formula & space group & system & functional & remark & DOS near E$_{F}$ (about ±0.2 eV) [states/eV per atom] \\
\hline
orthorhombic Mo$_{4}$W$_{3}$Ta & Pmmm & cell parameters taken from TaV$_{3}$Mo$_{4}$ & HSE06 & doubtful & 0.436 \\
rhombohedral Al$_{4}$InN$_{2}$As$_{3}$ & R3m & - & HSE06 & - & 0.053 \\